Simulation summary

single-layer CuInP₂Se₆ with the CuInP₂S₆ structure (εxx = εyy = -1%, relaxed from a polar configuration, dipole along +z) was studied in r2SCAN meta-GGA (remark: the same calculation in r2SCAN+rVV10 missed its lab check), where its z of the mobile cation relative to the layer's middle equals 1.345 Å.

Sb substituting for N (Sb_N) in wurtzite aluminium nitride [P6₃mc] (net magnetization 2 μB (q = +2), 1 μB (q = +1)) was studied in DD-r2SCAN (remark: the spin is unsure; such barriers missed their lab check, and real ones can be far lower), where its activation barrier for capture of a hole at charge +1, Marcus model equals 0.50 eV.

Within r2SCAN on HSE06 geometries, Ni substituting for Hf (Ni_Hf) in zircon-type hafnium(IV) silicate (charge -2, spin 1, about C2v symmetry, nucleus: Si with 4 O at 1.61 to 1.64 Å, 3.45 Å from the atom with the most spin, mean of 2 alike) (remark: the isotropic part lacks core polarization) is found to have a ²⁹Si Fermi contact term of -3.36 MHz and an anisotropic HF interaction constant b for ²⁹Si (defined by A∥ = a + 2b) of -0.58 MHz.

Within DD-PBE0 on HSE06 geometries, Sc on Hf's site next to Sc on Hf's site in monoclinic HfO2 [P21/c] (charge -1, spin 1/2, about C1 symmetry, nucleus: O with 2 Sc at 2.14 to 2.17 Å and 1 Hf at 2.21 Å, with the most spin) (remark: this charge is never the stable one) is found to have a ¹⁷O A_iso of -40.8 MHz, an anisotropic ¹⁷O hyperfine coupling constant b (A∥ = a + 2b) of -124 MHz, a ¹⁷O nuclear quadrupole coupling e²Qq/h of -15.0 MHz and a spin density integrated over the atom's Voronoi cell of 0.847 electrons.

Within G0W0@ωB97X-D3(BJ)//ωB97X-D3(BJ), gaseous SiH2(NMe3) (name: dihydrido(trimethylamine)silicon) is found to have an IE of occupied level 7, numbered from the top with degenerate levels merged of 15.1 eV, an IE of occupied level 8, numbered from the top with degenerate levels merged of 17.0 eV and an IE of occupied level 9, numbered from the top with degenerate levels merged of 18.1 eV.

MoO₂Br₂* dissociation to MoO₂Br* + Br* on C₂H₅/Mo(110) with 3.6 C₂H₅ species/nm² (surface cell area 1.12 nm²) was studied in harmonic transition-state theory on RPBE//rev-vdW-DF2 (remark: the layer rearranges into a higher form than its reference, and a lower one may exist; the saddle has no imaginary mode on a rigid slab; may be too fast, as any rise to the separated fragments isn't counted), where its log10 of the forward rate constant in s⁻¹ at 200 °C equals 8.8, its log10 of the forward rate constant in s⁻¹ at 300 °C equals 9.5 and its log10 of the forward rate constant in s⁻¹ at 400 °C equals 10.0.

The band of the Si-O stretch of OH bonded to Hf and Si (one mode per cell) at the reacting site after the step O-H* + HfI4 → O-HfI3* + HI on α-cristobalite SiO2(101) with 4.9 single silanols per nm² (1.6 nm² cell) was studied in rev-vdW-DF2 (remark: not checked against measurements; the product may have lower forms; less sure, as it couples to atoms that were held), where its infrared band strength per cell for out-of-plane polarisation equals 39 km/mol.

The etch reaction PdCl2(s) + 2 THF(g) → PdCl2(THF)2(g) of crystalline PdCl₂ [Pnnm] was studied in RPBE//r2SCAN+rVV10 (remark: only r2SCAN+rVV10 has a lab check's verdict), where its overall reaction energy, normalised to the number of atoms removed equals 0.19 eV.

Cl on C's site next to Ti on Si's site in 4H-SiC [P63mc] (4H polytype, charge -1, spin 1, on the quasi-cubic site of C and the quasi-cubic site of Si, about Cs symmetry, nucleus: Si with 4 C at 1.82 to 1.94 Å, 2.69 Å from the atom with the most spin, mean of 2 alike) was studied in HSE06 hybrid DFT (remark: the isotropic part lacks core polarization), where its ²⁹Si Fermi contact term equals -8.27 MHz and its anisotropic HF interaction constant b for ²⁹Si (defined by A∥ = a + 2b) equals -0.42 MHz.

Within DFT (PBEsol), HfO₂:(Ca,W) in the polar Pca2₁ phase, on 6.25% and 6.25% of cation sites respectively (fully relaxed (zero stress), one Hf₂₈Ca₂W₂O₆₄ SQS realization, single ferroelectric domain, Voigt axes 1 ∥ long lattice vector and 3 ∥ P counted from fluorite) (remark: not checked against measurements) is found to have a stiffness coefficient C44 of 84 GPa, a stiffness coefficient C55 of 83 GPa and a stiffness coefficient C66 of 121 GPa.

Bromine trapped by the aluminum vacancy in tetragonal TiAl₃ (titanium trialuminide) [I4/mmm] (most favorable of the nonequivalent Al sites, Br surrounded by 4 Ti and 8 Al atoms) was studied in PBEsol on rescaled r2SCAN geometries (remark: not checked against measurements), where its ZPE-uncorrected E_bind(Br_i–vacancy) with attraction taken as positive equals 5.36 eV and its Br–vacancy binding energy (relative to interstitial Br, positive for attraction, with r2SCAN ZPE correction) equals 5.35 eV.

Within rev-vdW-DF2//r2SCAN+rVV10, the reaction Si-H* + WCl5 → Si-WCl4* + HCl (ligand exchange on a hydrogen-ended surface) on H/Si(100)-(2×1) with one H at each end of every dimer (1.18 nm² supercell) (remark: not checked against measurements) is found to have an activation energy from the adsorbed state of 0.97 eV, a TS energy relative to isolated reactants of 0.16 eV, an Ea,rev (from adsorbed products) of 0.27 eV and an overall Ea (max. rise from any state to a later state, incl. desorption) of 0.97 eV.

Within HSE06 hybrid DFT, a-InGaZnO (In:Ga:Zn = 5:1:3) with one O atom replaced by F (remark: a learned potential made the glass; not checked against measurements; a lower hop is often missed; one hop doesn't show how mobile it is) is found to have a std. dev. over sites of the minimum single-hop F migration energy, charge state +1 of 0.55 eV.

Within r2SCAN+rVV10//rev-vdW-DF2, SiHCl3 adsorbed on Si-terminated CoSi2(111) precovered with 2.7 Me-amd per nm² (1.49 nm² cell, Me-amd: N,N'-dimethylacetamidinate) (remark: the same calculation in rev-vdW-DF2 missed its lab check on clean surfaces; the layer has a lower arrangement that the search missed; the clean surface's cell may differ in width) is found to have an adsorption energy difference from the bare surface (positive if weaker) of -0.04 eV.

The band of the antisymmetric Si-C stretch of CH3 bonded to Si (mixed with the rock of CH3 bonded to Si; the lower in wavenumber of 2 such; one mode per cell) at the reacting site after the step SiMe3(NMe2) → SiMe3* + NMe2* on bare GaN(10-10) (1.0 nm² cell) was studied in DFT (PBEsol) (remark: not checked against measurements; the product may have lower forms), where its infrared band strength per cell for out-of-plane polarisation equals 0.4 km/mol.

Within RPBE at r2SCAN's lattice, N on As's site next to Se on As's site in zinc-blende GaAs [F-43m] (charge +1, Cs symmetry, local vibrational mode: the 3rd highest of 3) is found to have a harmonic vibrational frequency (64-site supercell, single k-point) of 433 cm⁻¹.

(Sc, V):Hf₀.₅Zr₀.₅O₂, antipolar orthorhombic Pbca, Sc/(all cations) = 9.38%, V/(all cations) = 9.38% (σ = 0, single SQS configuration, Hf₁₃Zr₁₃Sc₃V₃O₆₄) was studied in r2SCAN+rVV10, where its effective coordination number around Sc equals 6.7, its mean Sc bond length equals 2.156 Å, its effective coordination number around Hf equals 6.8, its mean Hf bond length equals 2.128 Å, its effective coordination number around Zr equals 6.7 and its mean Zr bond length equals 2.139 Å.

The band of the rock of CH3 bonded to N (mixed with the antisymmetric N-C stretch of CH3 bonded to N; the 3rd highest in wavenumber of 3 such; one mode per cell) at the reacting site after the step Ge-H* + SiMe3(NMe2) → Ge-NMe2* + SiHMe3 on (2×1)-reconstructed Ge(100) surface with each dimer atom capped by a single H (cell area 1.3 nm²) was studied in r2SCAN+rVV10 (remark: the product may have lower forms), where its contrib. of named motion to band equals 65 %.

The band of the symmetric Ru-O stretch of O bonded to C and two Ru (mixed with the skeletal bend at Ru bonded to O and 9 Ru; one mode per cell) at the reacting site after the step OMe* → H2C=O* + H* (earlier: OMe is adsorbed alone) on Ru(0001) (clean) (cell area 1.0 nm²) was studied in rev-vdW-DF2 (remark: the product may have lower forms), where its mean bond length ⟨r⟩ of the stretching bonds equals 2.138 Å.

the reaction Ni(CO)₄* → Ni(CO)₃* + CO* on Al/Ni-terminated NiAl(110) precovered with 5.3 CH₃ per nm² (surface cell area 0.94 nm²) was studied in rev-vdW-DF2 (remark: this method missed its lab check on clean surfaces' barriers; any barrier to entering the layer is left out), where its ETS − E(gas-phase reactant) equals -1.48 eV.

Within r2SCAN molecular dynamics, one impact of a neutral 5 eV H atom on reconstructed β-Si₃N₄(0001) without any termination (normal incidence, aim offset 0.1 Å from the highest Si atom, miss distances 0.10 Å from Si 0.6 Å under the top and 1.66 Å from N at the top, slab 0 K, depth below the host's highest atom, negative above) (remark: one trajectory, not a mean) is found to have a ΔPE at 0.3 fs of -0.05 eV, a ΔPE at 2.3 fs of -0.11 eV, a ΔPE at 4.3 fs of -0.19 eV, a ΔPE at 6.4 fs of 1.87 eV, a ΔPE at 7.6 fs of 4.85 eV and a ΔPE at 10.1 fs of 0.00 eV.

Within B3LYP-D4/C-PCM with no outer waters, aqueous [Ti(C2O4)3]²⁻ (distorted octahedral, singlet, ligand bound by 6 carboxyl O; ligand, in any protonation state: oxalate) is found to have a max. harmonic vib. freq. of 1778 cm⁻¹.

Within DFT-LDA, polar orthorhombic (Pca21) ZrO2 with Ba on 6.25% of the cation sites and Nb on 12.5% of the cation sites (stress-free, one quasi-random Zr26Nb4Ba2O64 cell, uniform polarization reversal with oxygen crossing the cation planes, through Pbcm) (remark: the same calculation in r2SCAN+rVV10 missed its lab check; real films switch at far lower fields) is found to have an intrinsic Ec from the steepest slope of the path (forward) of 12.8 MV/cm and an Ec (intrinsic, max. path slope, backward) of 14.4 MV/cm.

Within binary-encounter-Bethe (BEB) theory on G0W0 levels//ωB97X-D3(BJ), gaseous AlHI2 (name: hydridodiiodoaluminium) (remark: not checked against measurements) is found to have an E(σ_max) for electron-impact ionization of 52 eV.

One N2 molecule in a-HfAl₂O₅ (lowest-energy solute site in one amorphous cell, centred 2.12 Å from the nearest atom of the solute-free host, minimum solute–host separation r(N–O) = 2.40 Å) was studied in r2SCAN on r2SCAN+rVV10 geometries (remark: not checked against measurements; a learned potential made the glass; for the intact gas, which may also react with the glass), where its incorporation energy E_inc (free-gas reference, negative means bound) equals 1.10 eV.

Within r2SCAN meta-GGA, a Ga atom (neighbours O at 1.81, 1.84 and 1.90 Å; H at 1.59 Å; nearest metal Zn at 2.95 Å; 1.59 Å from the defect) at an O vacancy holding one H (charge -1; as H on metal; the missing O was bonded to 2 In and 1 Ga; nearest metals In at 1.8 Å, In at 1.8 Å, Ga at 2.1 Å, In at 3.1 Å and Ga at 3.2 Å) in amorphous In-Ga-Zn-O (In:Ga:Zn = 4:2:3) (remark: such values missed their lab check; a learned potential made the glass; it may ionize in a larger cell; metals trap two of the electrons, and in HSE06 such forms are almost never as stable as charge +1) is found to have a C_Q (e²qQ/h) of ⁷¹Ga of 30.2 MHz and a quadrupole asymmetry parameter η of 0.43.

Within r2SCAN+rVV10, the band of the antisymmetric deformation of CH3 bonded to Al (mixed with the antisymmetric deformation of CH3 bonded to Al and Rh; 2 modes per cell) at the reacting site before the step Cl* + AlMe2* → AlMe2Cl (earlier: AlMe2Cl monomer dissociates at its bond to Cl) on Rh(111) (clean) (cell area 1.0 nm²) (remark: such values missed their lab check in r2SCAN+rVV10) is found to have an intensity-weighted ⟨ν̃_harm⟩ of 1425 cm⁻¹ and a harmonic wavenumber after deuteration (H → D) of 1030 cm⁻¹.

Within RPBE on r2SCAN geometries, Pd-for-Ti substitution in amorphous Ti₄₇N₃₃O₂₀ (arithmetic mean over sites) (remark: not checked against measurements; a learned potential made the glass) is found to have a formation energy of the substitutional atom, bulk Pd and Ti references of 3.13 eV.

a lone Mg adatom on the bare (001) facet of tetragonal W₂N (isotypic with β-Mo₂N) (not reacted with the substrate) was studied in DFT (PBEsol) (remark: the same calculation in r2SCAN+rVV10 missed its lab check; the surface is metastable, as it has a lower form), where its energy gain on adsorption of an isolated atom, E(slab) + E(free atom) − E(adatom/slab) equals 2.09 eV.

An O atom (in O3Ru; bonded to Ru, and to Ir of the surface; one of 2 alike) of the adsorbed product of the step RuO4 → RuO3* + O* on Ir(111) (clean surface) (surface coverage 0.98 nm⁻²) was studied in RPBE ΔSCF on r2SCAN+rVV10 geometries (remark: its lab check passed, but had no case like this; the product may have lower forms), where its binding energy of the O 1s photoemission line (zero at the Fermi level, calibrated using one measured line) equals 529.80 eV.

A C atom (in C2H5; bonded to 2 H and C, and to Al of the surface; one of 2 alike) of the adsorbed product of the step ZnEt* → Zn* + Et* (earlier: ZnEt2 dissociates at its bond to Et) on Al(111) (clean surface) (surface coverage 0.91 nm⁻²) was studied in RPBE ΔSCF on r2SCAN+rVV10 geometries (remark: not checked against measurements; the product may have lower forms), where its C 1s core-level shift vs. C bonded to 3 H and C in gaseous DEZ (adsorbate-free surface work function added) equals -3.07 eV.

Within HSE06 hybrid DFT, an O vacancy with added F near the interface of amorphous ZrO2 on amorphous Al2O3 (0.1 Å into the amorphous Al2O3 from interface 1) (remark: one site in one model; a nearby site is lower; a lower state of another sort isn't counted; not checked against measurements) is found to have an Eb(F) at constant q = 0 (vs. free F atom, Eb > 0 means bound) of 6.42 eV.